First-principles data

## a-SiO2/a-InGaZnO4 stack (model 2), O vacancy with added H (charge +1; 1.0 Å into the amorphous InGaZnO4 from the interface; nearest its centre are H at 0.0 Å, In at 1.9 Å and In at 2.1 Å) in a stack
PBEsol on HSE06 geometries results
remark: atoms' shifts narrowly missed their lab check; one small model of the interface; includes a wider rearrangement of the stack
initial-state O 1s XPS shift produced by the defect at a single atomic site 3.4 Å from its center: 0.98 eV
initial-state Ga 2p XPS shift produced by the defect at a single atomic site 3.5 Å from its center: 0.29 eV
initial-state Zn 2p XPS shift produced by the defect at a single atomic site 3.5 Å from its center: 0.24 eV
initial-state O 1s XPS shift produced by the defect at a single atomic site 3.6 Å from its center: 1.91 eV

## amorphous ZrO2 on an amorphous Al2O3 substrate, O vacancy (charge +2; 4.1 Å into the amorphous ZrO2 from the interface; nearest its centre are O at 1.6 Å, O at 1.7 Å and Zr at 2.2 Å) in a stack
PBEsol on HSE06 geometries results
remark: atoms' shifts narrowly missed their lab check; one small model of the interface; includes a wider rearrangement of the stack
initial-state O 1s XPS shift produced by the defect at a single atomic site 1.6 Å from its center: 0.32 eV
initial-state O 1s XPS shift produced by the defect at a single atomic site 1.7 Å from its center: 0.27 eV
initial-state Zr 3d core-level shift (CLS) in binding energy due to the defect for a single atom at 2.2 Å from its centre (lower in value of 2 inequivalent sites there): 0.07 eV
initial-state Zr 3d BE shift due to the defect for the atom with the higher of 2 distinct values 2.2 Å from its center: 0.50 eV
initial-state O 1s XPS shift produced by the defect at a single atomic site 2.2 Å from its center: 0.33 eV
initial-state Zr 3d XPS shift produced by the defect at a single atomic site 2.3 Å from its center: 0.20 eV

## SiO2/Si3N4, O vacancy (charge 0; 0.2 Å into the amorphous SiO2 from the interface; nearest its centre are Si at 1.4 Å, Si at 1.4 Å and O at 2.1 Å) in a stack
PBEsol on HSE06 geometries results
remark: atoms' shifts narrowly missed their lab check; one small model of the interface
initial-state O 1s XPS shift produced by the defect at a single atomic site 3.3 Å from its center: 0.02 eV
initial-state Si 2p XPS shift produced by the defect at a single atomic site 3.3 Å from its center: -0.12 eV
initial-state Si 2p XPS shift produced by the defect at a single atomic site 3.5 Å from its center: -0.14 eV

## HfO2 on SiO2/Si(110), O vacancy (charge +2; 0.9 Å into the amorphous HfO2 from the SiO2/HfO2 interface nearest the channel's upper face; nearest its centre are Hf at 2.1 Å, O at 2.1 Å and O at 2.1 Å) in a stack
PBEsol on HSE06 geometries results
remark: atoms' shifts narrowly missed their lab check; one small model of the interface; includes a wider rearrangement of the stack
initial-state O 1s XPS shift produced by the defect at a single atomic site 3.5 Å from its center: 0.39 eV
initial-state Si 2p XPS shift produced by the defect at a single atomic site 3.6 Å from its center: 0.05 eV
initial-state O 1s XPS shift produced by the defect at a single atomic site 3.7 Å from its center: -0.06 eV
initial-state O 1s XPS shift produced by the defect at a single atomic site 3.8 Å from its center: -0.12 eV
initial-state Hf 4f XPS shift produced by the defect at a single atomic site 3.9 Å from its center: 0.54 eV